- GaAlSb2 (P-4m2), uniaxially strained by +3% along [110]: WC mean atomic volume 29 A^3/atom